Calculations on the O-Mg pair (OP–MgGa) in zinc-blende GaP (charge -2, Cs symmetry) with DFT (r2SCAN) yield an O–Ga separation averaged over 2 neighbours of the defect's oxygen atom (64-site supercell, single-k-point sampling) of 1.907 Å, a length of the Mg–O bond at the defect center in a supercell of 64 lattice sites with single-k-point sampling of 1.998 Å and a total spin magnetic moment of 0 μ_B.